First-principles data

r2SCAN+rVV10 run on fluorine-terminated m-HfO₂(001) with a bridging F density of 7.6 nm⁻², O atom (bonded to C) of intact adsorbed CO, surface coverage 0.95 nm⁻² (remark: one of several forms of this termination; the surface is metastable, as it has a lower form) finished: O-C bond distance = 1.12 Å, vertical offset Δz from the highest non-H atom of the pre-adsorption surface = 2.2 Å